Computed values

Compound  Space group  System  Functional  Result
orthorhombic Mo2WSi6  C222  uniaxial [010] strain of -4.5%  DFT (PBE)  lowest optical phonon at the zone centre (negative if imaginary) 168.8 cm⁻¹
trigonal Cd2SeTe  P3m1  biaxially strained by -0.5% in the (11-20) plane  PET-MAD-S 1.6 (machine-learned potential)  lowest optical phonon at the zone centre (negative if imaginary) 27.94 cm⁻¹
monoclinic Ge2Sb2SeTe4  Cm  -  MACE-MPA-0 (machine-learned potential)  lowest optical phonon at the zone centre (negative if imaginary) -105.9 cm⁻¹
trigonal Al2Co  P-3m1  under 4 GPa pressure  DFT (PBEsol)  lowest optical phonon at the zone centre (negative if imaginary) 181.1 cm⁻¹
KAg2PS4  I-42m  -  DFT (PBE)  lowest optical phonon at the zone centre (negative if imaginary) 24.07 cm⁻¹
tetragonal In2PAs  P-4m2  biaxially strained by +1.6% in the (110) plane  DFT-LDA  lowest optical phonon at the zone centre (negative if imaginary) 57.38 cm⁻¹
rhombohedral YNaAsBr  R3m  -  DFT-LDA  lowest optical phonon at the zone centre (negative if imaginary) 75.49 cm⁻¹; mean electronic relative permittivity 6.841
anatase hafnium dioxide  -  -  DFT-LDA  lowest optical phonon at the zone centre (negative if imaginary) 118.9 cm⁻¹